First-principles data

With r2SCAN meta-GGA, we obtain for orthorhombic ScCo$_5$P$_2$ (scandium cobalt phosphide) (space group Immm, No. 71) a ΔE$_f$ of -0.52 eV atom⁻¹.
Calculations on C14H13ClHgN4O3 (space group Cc) with r2SCAN+rVV10 yield a ΔE$_f$ of -0.07 eV atom⁻¹.
With r2SCAN+U, we obtain for triclinic NiMn$_3$Cr$_2$(PO$_4$)$_6$ (space group P1, No. 1) a ΔE$_f$ of -2.23 eV atom⁻¹.
With r2SCAN+rVV10, we obtain for Ga4Te3 (space group Pnnm) a ΔE$_f$ of -0.27 eV atom⁻¹.
Calculations on rhombohedral K$_3$Tl$_3$SrI$_8$ (potassium thallium strontium iodide) (space group R$\bar{3}$m, No. 166) with r2SCAN+rVV10 yield a ΔE$_f$ of -1.34 eV atom⁻¹.
Calculations on Y3CBi (space group Cmcm) with r2SCAN meta-GGA yield a ΔE$_f$ of -0.71 eV atom⁻¹.
With r2SCAN meta-GGA, we obtain for Ir2TaGa (space group I4/mmm) a ΔE$_f$ of -0.66 eV atom⁻¹.
With r2SCAN+rVV10, we obtain for K2HgSnI4 (space group C2/m) a ΔE$_f$ of -0.98 eV atom⁻¹.